{"formula": "YCuSe2", "sg": "Pnma, no. 62", "xc": "r2SCAN shifted to the HSE06 gap", "long-wavelength refractive index": 2.73, "ε∞": 7.47, "refractive index n (λ = 589 nm)": 3.06, "long-wavelength Δn": 0.130, "birefringence Δn at 589 nm": 0.242, "energy at which direct absorption first reaches 1 per micrometre [eV]": 2.53}